DFT results

r²SCAN on r²SCAN+rVV10 geometries gives a C atom (in C4H10AlO; bonded to H, O and 2 C) of the adsorbed product of the step O-H* + AlMe2(OiPr) → O-AlMe(OiPr)* + CH4 on α-cristobalite SiO₂(101) surface with 4.9 single silanol groups per nm² (surface coverage 0.61 nm⁻²) (remark: the product may have lower forms) a Bader charge on C in the ground state of 0.56 e, a q_Bader(C) with the core hole (hole charge included) of -0.55 e and a screening electrons gained by the adsorbate with the core hole (Bader count, which overstates charge transfer) of 0.08.